First-principles data

DFT-PBEsol run on W5Ti2 in Fmmm, No. 69, +2% uniaxial deformation along [100] finished: near-Fermi-level density of states (DOS, window half-width ≈ 0.2 eV) = 0.853 states/eV per atom, elastic strain energy = 5.707 meV/atom, tension-positive uniaxial stress = 5.892 GPa
DFT-PBEsol run on InSbNAs in P3m1, No. 156, at the lattice parameters of InGaNAs finished: near-Fermi-level density of states (DOS, window half-width ≈ 0.2 eV) = 0.352 states/eV per atom
DFT-r2SCAN run on SbB4As5 in R3m, No. 160 finished: near-Fermi-level density of states (DOS, window half-width ≈ 0.2 eV) = 0.101 states/eV per atom
WC run on Pt2Mo-type VNi2 in Immm, +2% uniaxial strain along [100] finished: near-Fermi-level density of states (DOS, window half-width ≈ 0.2 eV) = 0.895 states/eV per atom, average Fermi velocity = 3.251 10⁵ m/s
LAK run on PbGe7 in Pmm2, +3% shear strain between [100] and [010] finished: near-Fermi-level density of states (DOS, window half-width ≈ 0.2 eV) = 0.020 states/eV per atom
DFT-PBE run on NiPtRu2 in Cmmm, No. 65, at the lattice parameters of Fe2PtNi finished: near-Fermi-level density of states (DOS, window half-width ≈ 0.2 eV) = 1.385 states/eV per atom, average Fermi velocity = 3.785 10⁵ m/s, largest atomic spin magnetic moment = 0.000 Bohr magnetons, ħω_p (directional average) = 7.770 eV, ρ × λ (directional average) = 4.061 10⁻¹⁶ Ω m²
RPBE run on Sn3InAu in Cc, No. 9, -1% uniaxial deformation along [001] finished: near-Fermi-level density of states (DOS, window half-width ≈ 0.2 eV) = 0.394 states/eV per atom
DFT-PBEsol run on HfZr2Ti2N5 in R-3m finished: near-Fermi-level density of states (DOS, window half-width ≈ 0.2 eV) = 0.354 states/eV per atom
DFT-PBEsol run on GaFe2P in P21, No. 4, +4.5% (001) biaxial strain finished: near-Fermi-level density of states (DOS, window half-width ≈ 0.2 eV) = 0.702 states/eV per atom, electron spin polarization in an energy window around E_F = -60.56 %, largest atomic spin magnetic moment = 1.134 Bohr magnetons, elastic strain energy = 32.90 meV/atom, average in-plane stress (tensile positive) = 9.824 GPa
PW91 run on VMoTa2C4 in C2/m, No. 12, (001) biaxial strain, ε_∥ = +2%, ε_⊥ = 0 finished: near-Fermi-level density of states (DOS, window half-width ≈ 0.2 eV) = 0.421 states/eV per atom
DFT (LDA) run on InAg4Y in F-43m, No. 216, -0.5% (001) biaxial strain (remark: doubtful) finished: near-Fermi-level density of states (DOS, window half-width ≈ 0.2 eV) = 0.077 states/eV per atom
optB88-vdW run on TaHf3N4 in R-3m, at 1.5 GPa finished: near-Fermi-level density of states (DOS, window half-width ≈ 0.2 eV) = 0.340 states/eV per atom
PBE+D3 run on SnIn in P63/mmc, No. 194, -0.5% (11-20) biaxial strain (remark: doubtful) finished: near-Fermi-level density of states (DOS, window half-width ≈ 0.2 eV) = 0.553 states/eV per atom, average Fermi velocity = 10.73 10⁵ m/s
DFT-r2SCAN run on PbSTe, two-dimensional crystal, at the lattice parameters of SnSTe finished: near-Fermi-level density of states (DOS, window half-width ≈ 0.2 eV) = 0.932 states/eV per atom
DFT-r2SCAN run on ZrRuN2 in P-3m1 finished: near-Fermi-level density of states (DOS, window half-width ≈ 0.2 eV) = 0.557 states/eV per atom
rev-vdW-DF2 run on Mo2W in Fmmm, No. 69, -1% (100) biaxial strain finished: near-Fermi-level density of states (DOS, window half-width ≈ 0.2 eV) = 0.547 states/eV per atom, average Fermi velocity = 7.797 10⁵ m/s, elastic strain energy = 5.428 meV/atom, average in-plane stress (tensile positive) = -5.537 GPa